Fe14Pd44BeSi (Pm, No. 6) by r2SCAN meta-GGA → largest atomic moment 3.57 μB, magnetisation 0.83 T, size of the spin polarisation at Fermi level 36 %, lead of parallel spins over the best other order 12 meV per magnetic atom
V2WCr (Fm-3m, No. 225) by r2SCAN meta-GGA → largest atomic moment 1.61 μB, magnetisation 0.00 T, size of the spin polarisation at Fermi level 0.00 %